We ran r2SCAN on HfTiN (Cmmm) and found that its absolute ratio of negative- to positive-Grüneisen mode contributions to thermal expansion at room temperature, calculated with r²SCAN is 0.00 % and its mean linear thermal expansion coefficient at room temperature within the full quasi-harmonic approximation (r2SCAN) is 6.3 ppm/K.
We ran derived from HSE06, and from the Bethe-Salpeter equation (on r²SCAN's bands, from G0W0's gap), with any spin-orbit correction on Cs3BiO3 (P213) and found that its spin-orbit-corrected transition energy of the lowest dipole-allowed exciton is 3.83 eV.
We ran r²SCAN, from the optical spectrum on Cs3Au6Tl5 (Immm) and found that its Drude plasma frequency is 3.06 eV.
When CaAc2Ge2 (P4/mbm) is calculated with r²SCAN+rVV10, the total magnetic moment per atom is 0.00 μB per atom.
When RbRhBi3 (P21/m) is calculated with r²SCAN+rVV10, the width of the energy window where the principal components of Re ε differ in sign is 0.00 eV, the C* value in CIELAB colour space is 1, the L* is 72, the color coordinate a* is 1, the colour coordinate b* is 0.0 and the lowest plasma energy E_p over electric-field directions is 1.25 eV.
We ran HSE06 on Ag2HgSiSe3S (Cm) and found that its calculated band-gap energy is 1.01 eV.
When MgCuAs (Pnma) is calculated with r2SCAN, the calculated direct-gap volume deformation potential a_V is -4.78 eV.
We ran Boltzmann equation in r²SCAN on Ag2CdGeTe4 (I-4) and found that its directionally averaged lattice thermal conductivity κ_L at room temperature from the r2SCAN phonon BTE is 1.09 W/m·K, its κ_lat along the lowest-conductivity axis (T = 300 K, BTE, r²SCAN) is 1.08 W/m·K, its highest-to-lowest directional ratio of lattice thermal conductivity κ_l at room temperature obtained by solving the BTE with r2SCAN force constants is 1.02, its average phonon linewidth-to-frequency ratio at room temperature from the Boltzmann transport equation with r2SCAN is 5.01 % and its ratio of coherence conductivity κ_c to total lattice thermal conductivity κ_L at room temperature (BTE with the r2SCAN functional) is 8.13 %.
We ran r²SCAN+rVV10 on TaNbSe (P4/nmm) and found that its bulk modulus is 85 GPa.
When the (201) face of AgAsO2 (C2) is calculated with r2SCAN, the γ_surf is 0.42 J m-2.
We ran Boltzmann equation in r²SCAN, with Hg's mass set to 112.4 on Cu2HgGeSe2S2 (C2) (temperature: 300, mass of: Hg, mass: 112.4) (remark: without scattering by electrons) and found that its κ_L along b at room temperature (r2SCAN, phonon BTE, modified mass for one element) is 1.80 W/m·K and its c-axis lattice thermal conductivity at room temperature from the Boltzmann transport equation in r2SCAN with the atomic mass of one element altered is 2.19 W/m·K.
When Ba2CuScO4 (P4/mmm) is calculated with r²SCAN0, the ε_∞ is 3.89, the lowest zone-center optical phonon frequency is 82 1/cm and the highest optical phonon frequency for q → 0 including the nonanalytic term is 745 1/cm.